Task: estimate the r²SCAN+rVV10 result for a ZrSi2(021)/Sc2S3(001) stack (remark: this method failed a lab check: work of separation).
Answer: ideal work of separation (W_sep) 0.770 J/m^2

Task: estimate the r²SCAN+rVV10 result for a ZrN(100)/V2AlC(0001) stack.
Answer: ideal work of separation (W_sep) 2.80 J/m^2, shortest interatomic distance across the interface 2.07 Å and contact potential difference (CPD) -2.68 eV

Q: What does r²SCAN+rVV10 give for an AgI(110)/CuAlSe2(110) stack?
A: The ideal work of separation (W_sep) is 0.351 J/m^2, the shortest interatomic distance across the interface is 2.58 Å and the potential step due to the interface dipole is -0.375 eV.

Task: estimate the r²SCAN+rVV10 result for C2/c SrGeO3(10-1) on P42/mnm TiO2(110).
Answer: ideal work of separation (W_sep) 0.895 J/m^2, shortest interatomic distance across the interface 1.87 Å and potential step due to the interface dipole -1.05 eV

Task: estimate the r²SCAN+rVV10 result for a PtSi(100)/tetragonal ZrO2(001) stack (remark: this method failed a lab check: work of separation).
Answer: ideal work of separation (W_sep) 1.27 J/m^2

Task: estimate the r²SCAN+rVV10 result for a HfS2(0001)/ilmenite-type CaSnO3(0001) stack.
Answer: ideal work of separation (W_sep) 0.352 J/m^2, shortest interatomic distance across the interface 2.86 Å and potential step due to the interface dipole 0.938 eV

Task: estimate the r²SCAN+rVV10 result for a Pb(111)/W2C(111) stack.
Answer: separation work 1.95 J/m^2, Wad (capped at 2γ_metal) 0.931 J/m^2, contact angle 0 degrees and vertical distance across the interface 1.86 Å

Q: What does r²SCAN+rVV10 give for Pnnm Pd2B(110) on P21/c PrCuS2(001) (remark: this method failed a lab check: work of separation)?
A: The ideal work of separation (W_sep) is 1.53 J/m^2.

Task: estimate the r²SCAN+rVV10 result for Fm-3m Pt(100) on I4/mmm BaO2(001) (remark: this method failed a lab check: work of separation).
Answer: ideal work of separation (W_sep) 1.12 J/m^2

Task: estimate the r²SCAN+rVV10 result for a ZnSiO3(100)/HfS3(001) stack.
Answer: ideal work of separation (W_sep) 0.484 J/m^2, shortest interatomic distance across the interface 2.47 Å and potential step due to the interface dipole 1.04 eV

Task: estimate the r²SCAN+rVV10 result for Fm-3m CdF2(110) on F-43m ZnS(110).
Answer: ideal work of separation (W_sep) 1.18 J/m^2, shortest interatomic distance across the interface 2.01 Å and potential step due to the interface dipole -0.998 eV

Q: What does r²SCAN+rVV10 give for a Ti3AlC(100)/Cu3Sn(001) stack?
A: The ideal work of separation (W_sep) is 2.62 J/m^2, the shortest interatomic distance across the interface is 2.42 Å and the contact potential difference (CPD) is -0.904 eV.

Q: What does r²SCAN+rVV10 give for a tetragonal HfO2(101)/hexagonal MoTe2(0001) stack?
A: The ideal work of separation (W_sep) is 0.499 J/m^2, the shortest interatomic distance across the interface is 3.29 Å and the potential step due to the interface dipole is 0.559 eV.

Task: estimate the r²SCAN+rVV10 result for a Ba2PbO4(001)/NbRuSb(110) stack, fit 2.
Answer: ideal work of separation (W_sep) 2.23 J/m^2, shortest interatomic distance across the interface 1.79 Å and potential step due to the interface dipole -2.00 eV

Task: estimate the r²SCAN+rVV10 result for Fm-3m La(111) on P6222 NbSi2(0001).
Answer: ideal work of separation (W_sep) 2.97 J/m^2, shortest interatomic distance across the interface 2.76 Å and contact potential difference (CPD) -0.732 eV

Q: What does r²SCAN+rVV10 give for a BaWO4(101)/monoclinic HfZrO4(001) [ferroelectric hafnia (100)] stack?
A: The ideal work of separation (W_sep) is 0.697 J/m^2, the shortest interatomic distance across the interface is 2.16 Å and the potential step due to the interface dipole is -2.51 eV.